Calculated properties

## breaking by water, helped by H₃PO₄, of the Si-Si bond of an edge Si(OH)₂-Si on a ten-atom silicon cage capped with H (a (100)-face cluster model of silicon), in aqueous solution, 3 added explicit waters, c(etchant) = 1 mol/L, along the associative path
ωB97M-V/C-PCM//B3LYP-D4 results
remark: this method missed its lab check
Gibbs energy of the reactant complex relative to the separated reactants (25 °C): 13.5 kJ/mol
Gibbs energy of the first transition state relative to the separated reactants (Si-O forms, 25 °C): 71.0 kJ/mol
Gibbs energy of the first intermediate relative to the separated reactants (adduct, 25 °C): 68.1 kJ/mol
Gibbs energy of the second transition state relative to the separated reactants (Si-Si breaks and H transfer, 25 °C): 92.5 kJ/mol
Gibbs energy of the second intermediate relative to the separated reactants (with the bond broken and a new group on the center, 25 °C): 72.6 kJ/mol
Gibbs energy of the third transition state relative to the separated reactants (H transfer, 25 °C): 82.9 kJ/mol

## aqueous HO₂⁻ oxidizing the Si-Si bond of the SiGe model cluster SiF₃-Si(SiH₃)(GeH₃)₂, stepwise oxidative pathway, 1 M etchant, 3 added explicit waters
ωB97M-V/SMD//B3LYP-D4 results
remark: this method missed its lab check
Gibbs energy of the reactant complex relative to the separated reactants (25 °C): 16.4 kJ/mol
Gibbs energy of the intermediate relative to the separated reactants (adduct, 25 °C): -57.9 kJ/mol
Gibbs energy of the second transition state relative to the separated reactants (Si-O forms, Si-Si breaks, O-O breaks and H transfer, 25 °C): -18.5 kJ/mol
Gibbs energy of the product complex relative to the separated reactants (25 °C): -577.0 kJ/mol

## attack of aqueous F⁻, accompanied by NH₄⁺, that breaks the Si–Si bond of the Si cluster model SiH₂F-SiH₃, 1 M pre-complexed etchant, +3 explicit H2O, associative route
PBE0-D3(BJ)/SMD//B3LYP-D4 results
remark: this method missed its lab check
Gibbs energy of the reactant complex relative to the separated reactants (25 °C): 24.9 kJ/mol
Gibbs energy of the first intermediate relative to the separated reactants (adduct, 25 °C): 2.2 kJ/mol
Gibbs energy of the second transition state relative to the separated reactants (Si-O forms and Si-Si breaks, 25 °C): 68.4 kJ/mol
Gibbs energy of the second intermediate relative to the separated reactants (with the bond broken and a new group on the center, 25 °C): 56.5 kJ/mol
Gibbs energy of the third transition state relative to the separated reactants (2 H transfers, 25 °C): 62.6 kJ/mol
Gibbs energy of the product complex relative to the separated reactants (25 °C): -84.0 kJ/mol

## the aqueous cleavage of the Zr-O bond of Zr(OH)3-OZr(OH)3 (a cluster model of ZrO2) by F⁻, 3 further explicit waters, etchant at 1 mol/L, a path on which the metal first binds the new group
ωB97M-V/C-PCM//B3LYP-D4 results
remark: this method missed its lab check; includes the metal's uptake of water; the metal may hold too few waters; forms with a further bridge, which can be much lower, were left out
Gibbs energy of the reactant complex relative to the separated reactants (25 °C): -83.2 kJ/mol
Gibbs energy of the first transition state relative to the separated reactants (Zr-F forms, 25 °C): -74.5 kJ/mol
Gibbs energy of the intermediate relative to the separated reactants (with the bond whole and a new group other than water on the metal, 25 °C): -166.6 kJ/mol
Gibbs energy of the second transition state relative to the separated reactants (Zr-O breaks, 25 °C): -103.5 kJ/mol

## Si–C bond cleavage by aqueous OH⁻ in the low-k organosilicate cluster model Si(OH)₃-CH₃, 1 extra explicit H2O, 1 M etchant, associative mechanism
r2SCAN-D4/SMD//B3LYP-D4 results
remark: this method missed its lab check; with so few waters the separated reactants lie too high, so the etchant seems too reactive
Gibbs energy of the reactant complex relative to the separated reactants (25 °C): -20.3 kJ/mol
Gibbs energy of the first transition state relative to the separated reactants (Si-O forms and H transfer, 25 °C): 29.6 kJ/mol
Gibbs energy of the intermediate relative to the separated reactants (adduct, 25 °C): 11.7 kJ/mol
Gibbs energy of the second transition state relative to the separated reactants (Si-C breaks and 2 H transfers, 25 °C): 92.3 kJ/mol
Gibbs energy of the product complex relative to the separated reactants (25 °C): -118.2 kJ/mol

## oxidative reaction between the ClO⁻ ion and the Si–H bond of Si(SiH₃)₂F–H (a molecular model of silicon) in aqueous medium, stepwise oxidative pathway, 1 M etchant, 3 added explicit waters
r2SCAN-D4/SMD//B3LYP-D4 results
remark: this method missed its lab check
Gibbs energy of the reactant complex relative to the separated reactants (25 °C): 22.3 kJ/mol
Gibbs energy of the intermediate relative to the separated reactants (adduct, 25 °C): -2.8 kJ/mol
Gibbs energy of the second transition state relative to the separated reactants (H-O forms, Si-H breaks and O-Cl breaks, 25 °C): 11.4 kJ/mol
Gibbs energy of the product complex relative to the separated reactants (25 °C): -393.4 kJ/mol

## NH₃-assisted Si-N hydrolysis step in aqueous etching of SiCN (modeled by the Si(CH₂SiH₃)(OH)₂-NHSiH₃ cluster), 3 added explicit waters, c(etchant) = 1 mol/L, along the associative path
ωB97M-V/C-PCM//B3LYP-D4 results
remark: this method missed its lab check
Gibbs energy of the reactant complex relative to the separated reactants (25 °C): 27.4 kJ/mol
Gibbs energy of the first transition state relative to the separated reactants (Si-O forms and H transfer, 25 °C): 71.7 kJ/mol
Gibbs energy of the first intermediate relative to the separated reactants (adduct, 25 °C): 64.8 kJ/mol
Gibbs energy of the second transition state relative to the separated reactants (H transfer, 25 °C): 78.1 kJ/mol
Gibbs energy of the second intermediate relative to the separated reactants (adduct, 25 °C): 45.6 kJ/mol
Gibbs energy of the product complex relative to the separated reactants (25 °C): -14.2 kJ/mol

## F⁻-induced In–N bond scission in the InN model cluster In(NH₂)₂(NH₃)-NHIn(NH₂)₂(NH₃) in water, explicit solvation by 3 further H2O, 1 mol dm⁻³ etchant, mechanism in which the metal first coordinates the new ligand
ωB97M-V/SMD//B3LYP-D4 results
remark: this method missed its lab check; includes the metal's uptake of water; the metal may hold too few waters; forms with a further bridge, which can be much lower, were left out
Gibbs energy of the reactant complex relative to the separated reactants (25 °C): -106.5 kJ/mol
Gibbs energy of the first transition state relative to the separated reactants (In-F forms, 25 °C): -67.1 kJ/mol
Gibbs energy of the intermediate relative to the separated reactants (with the bond whole and a new group other than water on the metal, 25 °C): -89.9 kJ/mol
Gibbs energy of the second transition state relative to the separated reactants (In-N breaks, 25 °C): -63.2 kJ/mol
Gibbs energy of the product complex relative to the separated reactants (25 °C): -77.0 kJ/mol

## the aqueous cleavage of the Ge-Ge bond of GeH2(GeH3)-GeH3 (a cluster model of germanium) by HF, no further explicit waters, etchant at 1 mol/L, direct path with no adduct
ωB97M-V/SMD//B3LYP-D4 results
remark: this method missed its lab check
Gibbs energy of the reactant complex relative to the separated reactants (25 °C): 21.6 kJ/mol
Gibbs energy of the transition state relative to the separated reactants (Ge-F forms, Ge-Ge breaks and H transfer, 25 °C): 193.7 kJ/mol
Gibbs energy of the product complex relative to the separated reactants (25 °C): -0.4 kJ/mol

## F⁻-induced Hf–O bond scission in the HfO₂ model cluster Hf(OH)₃-OHf(OH)₃ in water, explicit solvation by 3 further H2O, 1 mol dm⁻³ etchant, mechanism in which the metal first coordinates the new ligand
r2SCAN-D4/SMD//B3LYP-D4 results
remark: this method missed its lab check; includes the metal's uptake of water; the metal may hold too few waters; forms with a further bridge, which can be much lower, were left out
Gibbs energy of the reactant complex relative to the separated reactants (25 °C): -63.8 kJ/mol
Gibbs energy of the first transition state relative to the separated reactants (Hf-F forms, 25 °C): -56.5 kJ/mol
Gibbs energy of the intermediate relative to the separated reactants (with the bond whole and a new group other than water on the metal, 25 °C): -127.2 kJ/mol
Gibbs energy of the second transition state relative to the separated reactants (Hf-O breaks, 25 °C): -73.5 kJ/mol
Gibbs energy of the product complex relative to the separated reactants (25 °C): -80.1 kJ/mol

## Si-O scission by OH⁻(aq) in Si(C₂H₅)(CH₃)₂-OSiH₃ (silylated oxide/low-k cluster model), 3 added explicit waters, c(etchant) = 1 mol/L, along the associative path
LC-ωPBE-D3(BJ)/SMD//B3LYP-D4 results
remark: this method missed its lab check
Gibbs energy of the reactant complex relative to the separated reactants (25 °C): 33.4 kJ/mol
Gibbs energy of the first transition state relative to the separated reactants (Si-O forms, 25 °C): 79.7 kJ/mol
Gibbs energy of the intermediate relative to the separated reactants (adduct, 25 °C): 75.9 kJ/mol
Gibbs energy of the second transition state relative to the separated reactants (Si-O breaks, 25 °C): 79.9 kJ/mol
Gibbs energy of the product complex relative to the separated reactants (25 °C): 6.5 kJ/mol

## the aqueous cleavage of the Si-Ge bond of SiH(OH)2-GeH3 (a cluster model of SiGe) by HF2⁻ with NH4⁺, 3 further explicit waters, etchant at 1 mol/L, its parts already together, associative path
r2SCAN-D4/SMD//B3LYP-D4 results
remark: this method missed its lab check
Gibbs energy of the reactant complex relative to the separated reactants (25 °C): 14.1 kJ/mol
Gibbs energy of the first transition state relative to the separated reactants (Si-F forms, 25 °C): 46.0 kJ/mol
Gibbs energy of the first intermediate relative to the separated reactants (adduct, 25 °C): 27.6 kJ/mol
Gibbs energy of the second transition state relative to the separated reactants (Si-Ge breaks, 25 °C): 38.2 kJ/mol
Gibbs energy of the second intermediate relative to the separated reactants (with the bond broken and a new group on the center, 25 °C): 8.9 kJ/mol
Gibbs energy of the product complex relative to the separated reactants (25 °C): -98.8 kJ/mol

## oxidation of the Ge–Si bond in the SiGe cluster model Ge(SiH₃)₃-SiH₃ by ClO⁻ in water, stepwise oxidative pathway, 1 M etchant, 3 added explicit waters
PBE0-D3(BJ)/SMD//B3LYP-D4 results
remark: this method missed its lab check
Gibbs energy of the reactant complex relative to the separated reactants (25 °C): 42.3 kJ/mol
Gibbs energy of the first transition state relative to the separated reactants (Si-O forms, 25 °C): 50.6 kJ/mol
Gibbs energy of the intermediate relative to the separated reactants (with the bond whole, 25 °C): 44.7 kJ/mol
Gibbs energy of the second transition state relative to the separated reactants (Ge-O forms, Ge-Si breaks and O-Cl breaks, 25 °C): 46.9 kJ/mol
Gibbs energy of the product complex relative to the separated reactants (25 °C): -337.2 kJ/mol

## aqueous cleavage of the Si-O bond of Si(CH₃)₂(OH)-OSi(OH)₃ (a cluster model of a low-k organosilicate) by HO₂⁻ with its O-O bond intact, 3 added explicit waters, c(etchant) = 1 mol/L, along the associative path
ωB97M-V/C-PCM//B3LYP-D4 results
remark: this method missed its lab check
Gibbs energy of the reactant complex relative to the separated reactants (25 °C): -29.7 kJ/mol
Gibbs energy of the first transition state relative to the separated reactants (Si-O forms and H transfer, 25 °C): 35.1 kJ/mol
Gibbs energy of the intermediate relative to the separated reactants (adduct, 25 °C): 16.8 kJ/mol
Gibbs energy of the second transition state relative to the separated reactants (Si-O breaks, 25 °C): 38.1 kJ/mol
Gibbs energy of the product complex relative to the separated reactants (25 °C): -7.0 kJ/mol

## aqueous oxidation of the Si-B bond of SiH2(OH)-BH3⁻ (a cluster model of boron-doped silicon) by H2O2 with HF, one-step oxidation by 1 molar preassociated etchant with 3 added explicit waters
LC-ωPBE-D3(BJ)/SMD//B3LYP-D4 results
remark: this method missed its lab check
Gibbs energy of the reactant complex relative to the separated reactants (25 °C): 13.1 kJ/mol
Gibbs energy of the transition state relative to the separated reactants (Si-O forms, B-O forms, Si-B breaks, O-O breaks and H transfer, 25 °C): 160.5 kJ/mol
Gibbs energy of the product complex relative to the separated reactants (25 °C): -468.5 kJ/mol

## F⁻-induced V–O bond scission in the V₂O₅ model cluster VO(OH)₂-OVO(OH)₂ in water, explicit solvation by 3 further H2O, 1 mol dm⁻³ etchant, mechanism in which the metal first coordinates the new ligand
r2SCAN-D4/SMD//B3LYP-D4 results
remark: this method missed its lab check; a structure keeps a stray imaginary mode; includes the metal's uptake of water; the metal may hold too few waters; forms with a further bridge, which can be much lower, were left out
Gibbs energy of the reactant complex relative to the separated reactants (25 °C): -15.8 kJ/mol

## the aqueous cleavage of the Si-Si bond of Si(OH)3-SiH2PH2 (a cluster model of phosphorus-doped silicon) by F⁻, 3 further explicit waters, etchant at 1 mol/L, associative path
ωB97M-V/C-PCM//B3LYP-D4 results
remark: this method missed its lab check
Gibbs energy of the reactant complex relative to the separated reactants (25 °C): 2.4 kJ/mol
Gibbs energy of the first transition state relative to the separated reactants (Si-F forms, 25 °C): 32.7 kJ/mol
Gibbs energy of the intermediate relative to the separated reactants (adduct, 25 °C): 17.8 kJ/mol
Gibbs energy of the second transition state relative to the separated reactants (Si-Si breaks and H transfer, 25 °C): 33.3 kJ/mol
Gibbs energy of the product complex relative to the separated reactants (25 °C): -85.9 kJ/mol

## aqueous HF + HCl etch step that breaks the Si-O bond of the SiO₂ model cluster Si(OSiH₃)(OH)F-OSiH₃, 1 M pre-complexed etchant, +3 explicit H2O, associative route
ωB97M-V/C-PCM//B3LYP-D4 results
remark: this method missed its lab check
Gibbs energy of the reactant complex relative to the separated reactants (25 °C): 25.4 kJ/mol
Gibbs energy of the first transition state relative to the separated reactants (Si-F forms and H transfer, 25 °C): 59.0 kJ/mol
Gibbs energy of the first intermediate relative to the separated reactants (adduct, 25 °C): 53.2 kJ/mol
Gibbs energy of the second intermediate relative to the separated reactants (adduct, 25 °C): 36.1 kJ/mol
Gibbs energy of the third transition state relative to the separated reactants (Si-O breaks, 25 °C): 38.3 kJ/mol
Gibbs energy of the product complex relative to the separated reactants (25 °C): 12.2 kJ/mol

## oxidative reaction between the HO₂⁻ ion and the Si–H bond of SiH(SiH₃)(OH)–H (a molecular model of silicon) in aqueous medium, stepwise oxidative pathway, 1 M etchant, 3 added explicit waters
LC-ωPBE-D3(BJ)/SMD//B3LYP-D4 results
remark: this method missed its lab check
Gibbs energy of the reactant complex relative to the separated reactants (25 °C): -6.3 kJ/mol
Gibbs energy of the first transition state relative to the separated reactants (Si-O forms, 25 °C): 22.1 kJ/mol
Gibbs energy of the intermediate relative to the separated reactants (adduct, 25 °C): -1.1 kJ/mol
Gibbs energy of the second transition state relative to the separated reactants (H-O forms, Si-H breaks, O-O breaks and H transfer, 25 °C): 76.9 kJ/mol
Gibbs energy of the product complex relative to the separated reactants (25 °C): -439.3 kJ/mol

## aqueous cleavage of the Hf-O bond of Hf(OH)3-OY(OH)2(H2O) (a cluster model of doped or mixed HfO2) by acid hydrolysis with H3O⁺, hydrolysis reaction, 3 additional explicit waters, etchant concentration 1 mol/L
ωB97M-V/SMD//B3LYP-D4 results
remark: this method missed its lab check; includes the metal's uptake of water; the metal may hold too few waters; forms with a further bridge, which can be much lower, were left out
Gibbs energy of the reactant complex relative to the separated reactants (25 °C): -158.8 kJ/mol

## the aqueous cleavage of the Ge-O bond of Ge(OH)3-OSiH3 (a cluster model of SiGe's oxide) by water, 2 further explicit waters, in pure water, associative path
LC-ωPBE-D3(BJ)/SMD//B3LYP-D4 results
remark: this method missed its lab check
Gibbs energy of the reactant complex relative to the separated reactants (25 °C): 21.2 kJ/mol
Gibbs energy of the first intermediate relative to the separated reactants (adduct, 25 °C): 34.5 kJ/mol
Gibbs energy of the second intermediate relative to the separated reactants (adduct, 25 °C): 64.1 kJ/mol
Gibbs energy of the third transition state relative to the separated reactants (2 H transfers, 25 °C): 64.5 kJ/mol
Gibbs energy of the third intermediate relative to the separated reactants (adduct, 25 °C): 49.9 kJ/mol
Gibbs energy of the product complex relative to the separated reactants (25 °C): 27.9 kJ/mol

## aqueous cleavage of the Si-O bond of Si(CH3)(OH)2-OH (a cluster model of a low-k organosilicate) by OH⁻, 3 added explicit waters, c(etchant) = 1 mol/L, along the associative path
ωB97M-V/SMD//B3LYP-D4 results
remark: this method missed its lab check
Gibbs energy of the reactant complex relative to the separated reactants (25 °C): 0.9 kJ/mol
Gibbs energy of the first transition state relative to the separated reactants (Si-O forms, 25 °C): 47.7 kJ/mol
Gibbs energy of the intermediate relative to the separated reactants (adduct, 25 °C): 35.8 kJ/mol
Gibbs energy of the second transition state relative to the separated reactants (Si-O breaks, 25 °C): 48.5 kJ/mol
Gibbs energy of the product complex relative to the separated reactants (25 °C): 0.7 kJ/mol

## breaking of the Si-N bond by HF₂⁻(aq) in SiN_x modeled as the cluster Si(NH₂)₂(OH)-NHSiH₃, no explicit water beyond the model, etchant concentration 1 mol·L⁻¹, associative mechanism
PBE0-D3(BJ)/SMD//B3LYP-D4 results
remark: this method missed its lab check; with so few waters the separated reactants lie too high, so the etchant seems too reactive
Gibbs energy of the reactant complex relative to the separated reactants (25 °C): 5.7 kJ/mol
Gibbs energy of the first transition state relative to the separated reactants (Si-F forms, 25 °C): 62.3 kJ/mol
Gibbs energy of the first intermediate relative to the separated reactants (adduct, 25 °C): -9.5 kJ/mol
Gibbs energy of the second transition state relative to the separated reactants (H transfer, 25 °C): 65.2 kJ/mol
Gibbs energy of the second intermediate relative to the separated reactants (adduct, 25 °C): 21.9 kJ/mol
Gibbs energy of the product complex relative to the separated reactants (25 °C): -26.1 kJ/mol

## cleavage of the Si–O bond in Si(CH₃)(OH)₂-OSiH₃, a molecular model of low-k organosilicate glass, by aqueous H₃PO₄, 2 added explicit waters, c(etchant) = 1 mol/L, along the associative path
LC-ωPBE-D3(BJ)/SMD//B3LYP-D4 results
remark: this method missed its lab check
Gibbs energy of the reactant complex relative to the separated reactants (25 °C): 12.6 kJ/mol
Gibbs energy of the first transition state relative to the separated reactants (Si-O forms, 25 °C): 63.9 kJ/mol
Gibbs energy of the intermediate relative to the separated reactants (adduct, 25 °C): 54.8 kJ/mol
Gibbs energy of the second transition state relative to the separated reactants (Si-O breaks and 3 H transfers, 25 °C): 74.2 kJ/mol
Gibbs energy of the product complex relative to the separated reactants (25 °C): 19.5 kJ/mol

## the aqueous cleavage of the In-P bond of In(OH)2(H2O)-PH2 (a cluster model of InP) by acid hydrolysis with H3O⁺, 4 further explicit waters, etchant at 1 mol/L, hydrolysis
r2SCAN-D4/SMD//B3LYP-D4 results
remark: this method missed its lab check; includes the metal's uptake of water; the metal may hold too few waters
Gibbs energy of the reactant complex relative to the separated reactants (25 °C): -51.1 kJ/mol
Gibbs energy of the first transition state relative to the separated reactants (H transfer, 25 °C): 28.2 kJ/mol
Gibbs energy of the intermediate relative to the separated reactants (with the bond whole and no new group other than water on the metal, 25 °C): -27.5 kJ/mol
Gibbs energy of the second transition state relative to the separated reactants (In-P breaks, 25 °C): -8.2 kJ/mol
Gibbs energy of the product complex relative to the separated reactants (25 °C): -25.8 kJ/mol

## reaction of HCl with Ga(OH)₂(H₂O)–NHGa(OH)₂(H₂O) (model compound for GaN) that cleaves the Ga–N linkage in aqueous solution, pathway with the new ligand coordinating to the metal first, 3 additional explicit waters, preformed etchant complex at 1 mol/L
PBE0-D3(BJ)/SMD//B3LYP-D4 results
remark: this method missed its lab check; includes the metal's uptake of water; the metal may hold too few waters; forms with a further bridge, which can be much lower, were left out
Gibbs energy of the reactant complex relative to the separated reactants (25 °C): -31.6 kJ/mol

## Zn-O bond cleavage in Zn(OH)(H₂O)₂-OIn(OH)₂(H₂O) (a cluster model for In, Ga, Zn or Sn oxides such as IGZO or ITO) by aqueous HF, explicit solvation by 3 further H2O, 1 mol dm⁻³ etchant, mechanism in which the metal first coordinates the new ligand
LC-ωPBE-D3(BJ)/SMD//B3LYP-D4 results
remark: this method missed its lab check; includes the metal's uptake of water; the metal may hold too few waters; forms with a further bridge, which can be much lower, were left out
Gibbs energy of the reactant complex relative to the separated reactants (25 °C): -28.4 kJ/mol
Gibbs energy of the first transition state relative to the separated reactants (Zn-F forms, 25 °C): -14.3 kJ/mol
Gibbs energy of the intermediate relative to the separated reactants (with the bond whole and a new group other than water on the metal, 25 °C): -39.2 kJ/mol
Gibbs energy of the second transition state relative to the separated reactants (Zn-O forms and Zn-O breaks, 25 °C): 0.9 kJ/mol
Gibbs energy of the product complex relative to the separated reactants (25 °C): -26.6 kJ/mol

## NH₃-assisted oxidation of Si(OSiH₃)₂(SiH₃)-H at its Si-H bond by H₂O₂ in aqueous solution (Si native oxide cluster model), multi-step oxidation pathway, 3 extra explicit waters, 1 mol L⁻¹ pre-associated etchant
LC-ωPBE-D3(BJ)/SMD//B3LYP-D4 results
remark: this method missed its lab check
Gibbs energy of the reactant complex relative to the separated reactants (25 °C): 32.6 kJ/mol
Gibbs energy of the first transition state relative to the separated reactants (Si-O forms and H transfer, 25 °C): 41.6 kJ/mol
Gibbs energy of the intermediate relative to the separated reactants (adduct, 25 °C): 28.6 kJ/mol
Gibbs energy of the second transition state relative to the separated reactants (H-O forms, Si-H breaks, O-O breaks and H transfer, 25 °C): 102.0 kJ/mol
Gibbs energy of the product complex relative to the separated reactants (25 °C): -436.6 kJ/mol

## reaction in which the OH⁻ anion, accompanied by the N(CH₃)₄⁺ cation, splits the Si–O bond of Si(CH₃)(OH)₂–OSi(OH)₃ (a cluster model of a low-permittivity organosilicate) in water, 1 M pre-complexed etchant, +3 explicit H2O, associative route
ωB97M-V/C-PCM//B3LYP-D4 results
remark: this method missed its lab check
Gibbs energy of the reactant complex relative to the separated reactants (25 °C): -42.7 kJ/mol
Gibbs energy of the first transition state relative to the separated reactants (Si-O forms, 25 °C): 13.6 kJ/mol
Gibbs energy of the intermediate relative to the separated reactants (adduct, 25 °C): -1.4 kJ/mol
Gibbs energy of the second transition state relative to the separated reactants (Si-O breaks, 25 °C): 24.7 kJ/mol
Gibbs energy of the product complex relative to the separated reactants (25 °C): -30.3 kJ/mol

## Si–Si scission by aqueous N(CH₃)₄⁺/OH⁻ in SiH₂(OH)-SiH₃ (Si cluster model), 1 M pre-complexed etchant, +3 explicit H2O, associative route
LC-ωPBE-D3(BJ)/SMD//B3LYP-D4 results
remark: this method missed its lab check
Gibbs energy of the reactant complex relative to the separated reactants (25 °C): -20.7 kJ/mol
Gibbs energy of the first transition state relative to the separated reactants (Si-O forms, 25 °C): 35.7 kJ/mol
Gibbs energy of the first intermediate relative to the separated reactants (adduct, 25 °C): 2.1 kJ/mol
Gibbs energy of the second transition state relative to the separated reactants (Si-Si breaks, 25 °C): 31.2 kJ/mol
Gibbs energy of the second intermediate relative to the separated reactants (with the bond broken and a new group on the center, 25 °C): 0.9 kJ/mol
Gibbs energy of the third transition state relative to the separated reactants (H transfer, 25 °C): -3.2 kJ/mol

## Sc-O bond breaking by acid hydrolysis (H₃O⁺, aqueous) in the ScCl₂(H₂O)-OSc(OH)₂(H₂O) cluster model of Sc₂O₃, hydrolysis reaction, 3 additional explicit waters, etchant concentration 1 mol/L
r2SCAN-D4/SMD//B3LYP-D4 results
remark: this method missed its lab check; includes the metal's uptake of water; the metal may hold too few waters; forms with a further bridge, which can be much lower, were left out
Gibbs energy of the reactant complex relative to the separated reactants (25 °C): -129.5 kJ/mol
Gibbs energy of the transition state relative to the separated reactants (Sc-O breaks, 25 °C): -79.9 kJ/mol
Gibbs energy of the product complex relative to the separated reactants (25 °C): -95.4 kJ/mol

## F⁻-induced Si–O bond scission in the SiO₂ model cluster Si(OSiH₃)(OH)₂-OSiH₃ in water, no explicit water beyond the model, etchant concentration 1 mol·L⁻¹, associative mechanism
ωB97M-V/SMD//B3LYP-D4 results
remark: this method missed its lab check; with so few waters the separated reactants lie too high, so the etchant seems too reactive
Gibbs energy of the reactant complex relative to the separated reactants (25 °C): -38.8 kJ/mol
Gibbs energy of the first transition state relative to the separated reactants (Si-F forms, 25 °C): -27.0 kJ/mol
Gibbs energy of the intermediate relative to the separated reactants (adduct, 25 °C): -53.2 kJ/mol
Gibbs energy of the second transition state relative to the separated reactants (Si-O breaks, 25 °C): -10.2 kJ/mol
Gibbs energy of the product complex relative to the separated reactants (25 °C): -33.6 kJ/mol